Simulation summary

Q: What does DFT (r2SCAN) give for fcc Cu Σ9 (114)[11̄0] symmetrical tilt grain boundary with Co impurity (one solute atom per 1.08 nm²) (remark: this method missed its lab check)?
A: The E_seg at the most favorable segregation site, relative to a substitutional site in bulk Cu (negative if bound) is -0.01 eV.